Computed values

monoclinic PbSe2O6 (space group P2_1/c)
functional: MACE-MPA-0 (machine-learned potential)
cell volume per atom: 17.1 Å³/atom

Pt5Ge (space group C2/m)
functional: PET-OMat-S (machine-learned potential)
cell volume per atom: 15.7 Å³/atom